Crystal; Symmetry; Case; Method; Remark; Result
ScAgTe2; No. 160; -; TPSSh; doubtful: it includes the strain energy of another functional's geometry; relative energy vs. the P-3m1 polymorph 4.66 meV per atom
AgSnSb; F-43m; +1.5% uniaxial strain along [001]; DFT (PBEsol); doubtful; frequency of the lowest Γ-point optical mode (negative values denote imaginary frequencies) 63.54 cm⁻¹
Lu2AlSn3O6; No. 12; -; HISS; -; DOS within ~0.4 eV of EF 0.101 states/eV per atom
ScAl2N3; Imm2; -; r2SCAN meta-GGA; without LO-TO splitting; ω_max(Γ) 697 cm⁻¹
B3P2Sb; P3m1; +1.5% biaxial strain in the (0001) plane; AM05; -; average volume per atom 14 Å³/atom
CsHgBrICl; No. 11; -; PET-MAD-S 1.6 (machine-learned potential); doubtful: the cell and its end members may not have kept one structure; formation energy referenced to the P21/m phases of CsHgBrI2 and CsHgBrCl2 0.954 meV per atom
Hf3CO2; No. 139; -; rSCAN; -; enthalpy of formation -2.0 eV atom⁻¹
Al5P2AsSb2; R3m; on the lattice of Ga5P2AsSb2; HSE06 hybrid DFT; -; computed band gap 0.9 eV